First-principles data

At the PBEsol ΔSCF on r²SCAN+rVV10 geometries level, a Cl atom (bonded to Al, and to Mo of the surface) of intact adsorbed AlMeCl2 on bare (110)-oriented molybdenum surface (coverage 0.89 per nm²) (remark: its lab check passed, but had no case like this; at best metastable, as a reacted form is lower) shows a Cl 2p3/2 BE (vs. E_F, one-point calibration to experiment) of 198.95 eV.